DFT results

Formula; Space group; Method; Remark; Result
GdN; Fm-3m; DFT (r2SCAN); -; "elongation of the equilibrium crystal habit 1; Wulff shape flatness 1; fraction of the Wulff shape covered by the predominant {hkl} family 100 %; weighted surface energy of the Wulff shape 1.01 J/m2; formation energy of a 5-nanometer particle -1.634 eV per atom; Wulff crystal sphericity 0.81"
orthorhombic Ba2Pb2Ti3O10; Fmm2; hybrid DFT (HSE06); -; calculated band-gap energy 3.39 eV
tetragonal Th2PaSbO5; P4/nmm; r2SCAN+rVV10; the magnetic order is undecided; magnetization M 0.00 μB/atom
orthorhombic LiZn(CO3)(OH); Pmn21; DFT (r2SCAN); -; enthalpy of formation -1.66 eV per atom